DFT results

1. bare Ru(0001), RuO4 adsorbed on a full inhibitor layer of ethanol (bound by EtOH → C2H5O* + ½ H2; 5.7 per nm²), 1.57 nm² cell: rev-vdW-DF2//r2SCAN+rVV10 (remark: not checked against measurements; the adsorbed precursor is ionized, so this holds only at about one per cell) adsorption energy of the intact molecule, negative when bound -0.93 eV
2. amorphous Si3N4 with 4.3 NH2 and 4.3 NH per nm², reaction N-H* + HfCl4 → N-HfCl3* + HCl at a full inhibitor layer of octylphosphonic acid (bound by OctPO3H2 + NH2* → PC8H18O3* + NH3; 4.3 per nm²), 1.16 nm² cell: rev-vdW-DF2//r2SCAN+rVV10 (remark: not checked against measurements; from a constrained structure, not a true saddle; its edge-sharing tetrahedra may be unusually reactive; one patch of a glass that a learned potential made; the slab has a lower form) TS energy relative to separated reactants 3.58 eV, activation barrier from the adsorbed state 3.89 eV, ΔE<sub>TS</sub>, inhibited minus uninhibited surface, each at its best site 4.65 eV
3. bare TiN(100) slab, reaction Co(CO)3(NO) → Co(CO)2(NO)* + CO*, 1.16 nm² supercell, gas pressure 10 Pa: transition-state theory on rev-vdW-DF2//r2SCAN+rVV10 (remark: this method missed its lab check on sticking probabilities; from a constrained structure, not a true saddle; its electronic state is in doubt; the adsorbed molecule has a nearly broken bond; with estimated vibrations) log10 of the rate constant from the adsorbed state in s⁻¹ at 250 °C 6.7
4. a-HfO<sub>2</sub> with an OH site density of 6.7 sites/nm², reaction O-H* + Hf(NMe2)4 → O-Hf(NMe2)3* + HNMe2 (Hf(NMe2)4 = tetrakis(dimethylamido)hafnium) at a full inhibitor layer of 1-octanethiol (bound by OctSH + OH* → C8H17S* + H2O; 4.2 per nm²), less one molecule per cell,, A = 1.19 nm² per cell: ωB97M-V//r2SCAN+rVV10 (remark: not checked against measurements; a surface atom is drawn up, over an unknown barrier; one patch of a glass that a learned potential made) final-state energy with products adsorbed, relative to reactants at infinite separation 0.26 eV
5. bare Mo(110) versus chlorinated monoclinic HfO2(-111), with 2.3 terminal Cl and 6.9 bridging Cl per nm², initial uptake of Mo(CO)6 with no inhibitor, precursor at 10 Pa: transition-state theory on r2SCAN+rVV10 (no better than guessing on published processes) (remark: this method missed its lab check on sticking probabilities; first steps on ideal surfaces, not a film's selectivity; this approach missed its lab check on selectivity; uptake on Mo(110) may be too high) log10 relative uptake rate of Mo(110) with respect to the chlorinated surface of HfO<sub>2</sub> at 150 °C 15.8, log10 relative uptake rate of Mo(110) with respect to the chlorinated surface of HfO<sub>2</sub> at 250 °C 13.3, log10 relative uptake rate of Mo(110) with respect to the chlorinated surface of HfO<sub>2</sub> at 350 °C 11.6
6. a-Al<sub>2</sub>O<sub>3</sub> with an OH site density of 7.2 sites/nm², reaction [C4H10O3P]* + Mo(PhEt)2 → [C4H10O3P]Mo(PhEt)* + PhEt (Mo(PhEt)2 = bis(ethylbenzene)molybdenum) at a full inhibitor layer of butylphosphonic acid (bound by BuPO3H2 + OH* → PC4H10O3* + H2O; 5.4 per nm²), less one molecule per cell,, 1.11 nm² supercell, gas pressure 10 Pa: transition-state theory on r2SCAN+rVV10 (remark: not checked against measurements; from a constrained structure, not a true saddle; one patch of a glass that a learned potential made; the products lie above the transition state; the reference layer relaxed to a lower form; the slab has a lower form; with estimated vibrations) log10 of the reactive uptake coefficient at 250 °C -22.2
7. bare W(110) surface, HfCl4 adsorbed on a full inhibitor layer of butylsilane (bound by SiH3(nBu) → SiC4H11* + ½ H2; 4.7 per nm²), A = 1.48 nm² per cell: r2SCAN+rVV10 shortest Hf–H distance between the molecule and an inhibitor (Hf in the molecule, H in the inhibitor) 2.85 Å, height of the precursor Hf atom above the topmost heavy atom of the undisturbed layer 2.6 Å, net Bader charge of the adsorbed molecule 0.00 e
8. hydroxylated monoclinic ZrO<sub>2</sub>(-111) facet bearing 4.5 bridging OH groups per square nanometer, reaction MoCl5 → MoCl4* + Cl* at a full inhibitor layer of butanal (bound by butanal + H* → C4H9O*; 3.0 per nm²), less one molecule per cell,, 1.33 nm² supercell, gas pressure 10 Pa: transition-state theory on HSE06-D3(BJ)//r2SCAN+rVV10 (remark: not checked against measurements; an unconfirmed saddle; in the adsorbed product the ligand only bridges to the surface; other bonds change too; the true top may be higher; with estimated vibrations) log10 k<sub>r</sub> (reverse reaction, k<sub>r</sub> in s⁻¹) at 400 °C 7.8
9. Si<sub>0.5</sub>Ge<sub>0.5</sub>(100) with Si–Ge dimers each carrying OH on the Si and H on the Ge, the OH alternating sides along the row, reaction Ge-H* + Hf(NMe2)4 → Ge-Hf(NMe2)3* + HNMe2 (Hf(NMe2)4 = tetrakis(dimethylamido)hafnium), 1.22 nm² supercell, gas pressure 10 Pa: transition-state theory on optB88-vdW//r2SCAN+rVV10 (remark: r2SCAN+rVV10 missed its lab check on sticking probabilities; one random arrangement of the alloy; with estimated vibrations) common logarithm of the net per-site reaction rate in s⁻¹ at 150 °C, competition from other reactions ignored 0.4, common logarithm of the net per-site reaction rate in s⁻¹ at 250 °C, competition from other reactions ignored -1.0, common logarithm of the net per-site reaction rate in s⁻¹ at 350 °C, competition from other reactions ignored -1.8, common logarithm of the net per-site reaction rate in s⁻¹ at 450 °C, competition from other reactions ignored -2.4
10. bare Cu(111), reaction Si(OH)(OtBu)3 → C12H27O4Si* + H* (by O-H scission; Si(OH)(OtBu)3 = tris(tert-butoxy)(hydroxy)silane) at a full inhibitor layer of butanethiol (bound by BuSH → C4H9S* + ½ H2; 6.1 per nm²), less one molecule per cell,, 1.48 nm² cell, gas at 10 Pa: transition-state theory on r2SCAN+rVV10 (remark: not checked against measurements; a surface atom is drawn up, over an unknown barrier; from a constrained structure, not a true saddle; the inhibitors move aside, over an unknown barrier; with estimated vibrations) Arrhenius activation energy of the reaction from the adsorbed state at 250 °C 3.51 eV, log10(A / s⁻¹) for the reaction from the adsorbed state at 250 °C 14.1, log10 of the rate constant from the adsorbed state in s⁻¹ at 250 °C -19.7, log10 of the reactive uptake coefficient at 250 °C -34.5
11. Co native oxide surface model: wurtzite CoO(0001), 5.7 OH/nm², all bridging, reaction HfCp2Me2 → Hf(C5H5)2Me* + Me* (HfCp2Me2 = bis(cyclopentadienyl)dimethylhafnium), 1.40 nm² supercell, gas pressure 10 Pa: transition-state theory on r2SCAN+rVV10 (remark: this method missed its lab check on sticking probabilities; a lower path may exist) log10(A / s⁻¹) for the reaction from the adsorbed state at 250 °C 10.9, log10 of the rate constant from the adsorbed state in s⁻¹ at 250 °C 6.3
12. methylated amorphous SiO2 (a model of SiOCH), with 2.8 Si-CH3 and 1.4 OH per nm², reaction O-H* + Mn(iPr-amd)2 → O-Mn(iPr-amd)* + HiPr-amd (Mn(iPr-amd)2 = bis(N,N'-diisopropylacetamidinato)manganese) at a full inhibitor layer of (dimethylamino)trimethylsilane (bound by SiMe3(NMe2) + H* → SiC3H9* + C2H7N; 0.7 per nm²), 1.45 nm² cell, gas at 10 Pa: transition-state theory on HSE06-D3(BJ)//r2SCAN+rVV10 (remark: not checked against measurements; from a constrained structure, not a true saddle; one patch of a glass that a learned potential made; the product can fall back, so it assumes a further step that takes 1 s; the slab may have a lower form; with estimated vibrations) common logarithm of the net per-site reaction rate in s⁻¹ at 150 °C, competition from other reactions ignored 0.8, common logarithm of the net per-site reaction rate in s⁻¹ at 250 °C, competition from other reactions ignored 0.1, common logarithm of the net per-site reaction rate in s⁻¹ at 350 °C, competition from other reactions ignored -0.8
13. bare Pt(111) surface, reaction Hf(NMe2)4 → C8H23HfN4* + H* (by C-H scission; Hf(NMe2)4 = tetrakis(dimethylamido)hafnium) at a full inhibitor layer of butanal (bound by butanal → C4H7O* + ½ H2; 5.4 per nm²), A = 1.67 nm² per cell: r2SCAN+rVV10 (remark: an unconfirmed saddle; the inhibitors move aside, over an unknown barrier; the reference layer relaxed to a lower form) Bader net atomic charge of the reacting C at the saddle point 0.58 e, Bader net atomic charge of the reacting H at the saddle point -0.04 e
14. hydroxyl-covered hexagonal La<sub>2</sub>O<sub>3</sub>(0001) (OH coverage 10.0 nm⁻²), reaction O-H* + HfCp(NMe2)3 → O-Hf(C5H5)(NMe2)2* + HNMe2 (HfCp(NMe2)3 = (cyclopentadienyl)tris(dimethylamido)hafnium), 1.20 nm² supercell, gas pressure 10 Pa: transition-state theory on r2SCAN+rVV10 (remark: this method missed its lab check on sticking probabilities; includes a rearrangement of the surface; the slab has a lower form; the surface has many forms, and lower ones may exist) Arrhenius activation energy of the reaction from the adsorbed state at 250 °C 0.23 eV, log10(A / s⁻¹) for the reaction from the adsorbed state at 250 °C 13.5, log10 of the rate constant from the adsorbed state in s⁻¹ at 250 °C 11.3
15. amorphous TiO2 with 4.1 OH per nm², carrying the product of O-H* + Ru(chd)(CO)3 → O-Ru(CO)3(chd·H)*, reaction Ru(CO)3(chd·H)* + H2 → Ru(CO)2(chd·H)(H2)* + CO, 1.46 nm² supercell, gas pressure 10 Pa: transition-state theory on rev-vdW-DF2//r2SCAN+rVV10 (remark: not checked against measurements; a lower path may exist; one patch of a glass that a learned potential made; the ligand could probably leave far faster unaided; with estimated vibrations) common logarithm of the net per-site reaction rate in s⁻¹ at 150 °C, competition from other reactions ignored -14.3, common logarithm of the net per-site reaction rate in s⁻¹ at 250 °C, competition from other reactions ignored -10.9, common logarithm of the net per-site reaction rate in s⁻¹ at 350 °C, competition from other reactions ignored -8.7, common logarithm of the net per-site reaction rate in s⁻¹ at 450 °C, competition from other reactions ignored -7.0
16. amorphous WO<sub>3</sub> surface bearing 4.1 OH groups per square nanometer, a model of the native oxide on W metal, reaction O-H* + MoCl5 → O-MoCl4* + HCl, A = 1.46 nm² per cell: HSE06-D3(BJ)//r2SCAN+rVV10 (remark: not checked against measurements; one patch of a glass that a learned potential made) ΔE, separated reactants → separated products, annealed surface -0.67 eV